| crystal | symmetry | system | functional | remark | result |
|---|---|---|---|---|---|
| Ru | P6_3/mmc | (1 1 -2 11) surface plane, unreconstructed (0001) vicinal | RPBE on rescaled PBEsol geometries | not checked against measurements | surface energy 2.74 J/m2 |
| N on O's site in amorphous In-Ga-Zn oxide (In:Ga:Zn = 1:3:2) | - | at an O site originally bonded to Ga at 1.84 Å, Zn at 1.88 Å, In at 2.22 Å | DFT-r2SCAN | a learned potential made the glass; not checked against measurements, and a related check on crystals missed; the RPA puts such levels lower in energy; one site in one model | transition level below conduction band (+1/-1) 1.31 eV |
| Si(100)-(2×1) passivated with one H per dimer atom (two per dimer) | - | etch step H2O2(g) → H2O (near the surface, with no covalent bond to it) + O (on the site's own Si and its neighbour Si), with the surface's Si-Si parted (the first reaction of H2O2 near the Si-H end group's bond of (*Si)2(*SiH)SiH), surface unit cell of 1.18 nm² | r2SCAN+rVV10 | - | zero-point correction to the activation barrier (from the adsorbed state) -0.05 eV; zero-point correction to the transition-state energy (relative to the separated reactants) -0.02 eV; zero-point correction to the adsorption energy before reaction 0.04 eV; zero-point correction to the reaction energy (from the separated reactants to the product) 0.05 eV |
| isolated system of one neutral helium atom and one neutral palladium atom | - | lowest-energy state found, with respect to the isolated atoms | scalar-relativistic CCSD(T) | not checked against measurements | interaction energy (0.07 Å apart) 10769.7 eV; interaction energy (0.1 Å apart) 6256.1 eV; interaction energy (0.125 Å apart) 4313.9 eV; interaction energy (0.15 Å apart) 3125.6 eV; interaction energy (0.2 Å apart) 1836.6 eV; interaction energy (0.25 Å apart) 1193.2 eV |
| AlN in non-crystalline form | - | reaction Al-N + HCl → Al-Cl + H-N of one molecule with one Al-N bond, at one 1.86 Å bond picked for a low transition state and for a low product, with the attacked Al bonded to 4 N, and the leaving N to 4 Al at angles of 86°, 107° and 162° to the bond | rev-vdW-DF2 on r2SCAN+rVV10 geometries | the same calculation in r2SCAN+rVV10 missed its lab check on reaction energies; a learned potential made the glass; other bonds change too; the search is unsure in glasses with a metal; the molecule falls apart with no barrier; the attacked bond doesn't fully break | reaction energy (from the free gas and the empty glass, negative if favourable) -0.61 eV |
| Ge-Si oxidation reaction of GeHF2-SiH3 (a molecular model of SiGe) with aqueous peroxyacetic acid | - | with 3 extra water molecules treated explicitly, 1 mol L⁻¹ etchant, oxidation via a multistep mechanism | PBE0-D3(BJ)/SMD//B3LYP-D4 | this method missed its lab check; the change with temperature is unreliable; ωB97M-V's barriers for Ge and SiGe are far above those from measured etch rates | log10 of the Eyring rate per bond in s⁻¹ (80 °C, 1 mol/L of etchant) 0.0 |
| amorphous HfO2 with 6.7 OH per nm² | - | O atom (bonded to C and Si, and to Hf of the surface; one of 2 alike) of intact adsorbed Si(OEt)4, coverage 0.84 per nm² | r2SCAN+rVV10 | one small patch, and a learned potential made the glass; a bond of the surface opens | bond length O-C 1.45 Å; bond length O-Si 1.72 Å; bond length O-Hf (to the surface) 2.33 Å; height above the adsorbate-free surface's top heavy atom -0.3 Å |
| reaction WOCl4* + Si* → WOCl3* + SiCl* on Si-terminated tetragonal WSi2(112) | - | - | RPBE//rev-vdW-DF2 | the saddle has no imaginary mode on a rigid slab; the barrier may be far too high, as the path may not begin at the reactant's lowest pose | activation barrier from the separately adsorbed reactants 0.60 eV |